DFT results

Cd3MnTe2Se2 (C2, #5) by DFT (r2SCAN) => magnetic moment 0.0 Bohr magnetons per atom
CrOF2 (I41/amd, #141) by r²SCAN+U => ΔEf -2.4 eV/atom
NaNiInF6 (P321, #150) by r²SCAN+U => calculated Eg (direct) 4.60 eV
FeCo3NiAl3 (R-3m, #166) by DFT (r2SCAN) => ΔEf -0.5 eV/atom
Ni3CoO4 (R-3m) by DFT (r2SCAN) => ΔEf -1.1 eV/atom
NaFe2S3 (P21/m, #11) by DFT (r2SCAN) => magnetic moment 0.0 Bohr magnetons per atom
NdPS (Pnma) by DFT (r2SCAN) (remark: 4f moments left out) => magnetic moment 0.0 Bohr magnetons per atom
Fe3Co4NiGa2 (R3m, #160) by DFT (PBEsol) => mean atomic volume 11 Å³/atom
PdF2-type nickel fluoride (Pa-3, #205) by r²SCAN+U => largest altermagnetic band splitting 0.15 eV, average altermagnetic (AM) splitting of opposite-spin bands 0.026 eV, altermagnetic (AM) stabilisation energy ΔE = min(E_non-AM) − min(EAM) 0.2 meV per magnetic atom
Na3ScThO5 (Cm, #8) by DFT (r2SCAN) => mean atomic volume 13 Å³/atom
NdMn2SiC (Cmcm, #63) by DFT (PBE) => ΔEf -0.4 eV/atom
LiFePt2 (P4/mmm, #123) by DFT (r2SCAN) => mean atomic volume 13 Å³/atom